Computed values

We ran r²SCAN+rVV10 on Ba₅OS₄ (I4) and found that its V/N is 30.5 Å3/atom. When LuH3 (P-3c1) is calculated with HSE06, the V/N is 8.7 Å3/atom. When Cu₂₄Al₇Pb (Imm2) is calculated with r2SCAN, the V/N is 12.4 Å3/atom. We ran r2SCAN on Ti₃FeAs₂ (P4̄m2) and found that its V/N is 15.1 Å3/atom. When In₃PTe₂Se (Pmn2₁) is calculated with r²SCAN+rVV10, the V/N is 31.1 Å3/atom. We ran r2SCAN on NaBaAgH₄ (P3m1) and found that its V/N is 15.5 Å3/atom. When Cu₂Ga₂SeS₃ (C2) is calculated with r²SCAN+rVV10, the V/N is 19.1 Å3/atom. When α-ThSi2-type LaSi₂ is calculated with r2SCAN, the V/N is 21.8 Å3/atom.